DFT results

With DFT-PBEsol, we obtain for Zn substituting for Ru at the Σ3 (112)[1-10] symmetric tilt grain boundary in CsCl-type RuAl (1.15 solute atoms per nm²) (remark: not checked against measurements) a minimum E_seg with respect to an equivalent bulk RuAl site (negative if bound) of -0.37 eV.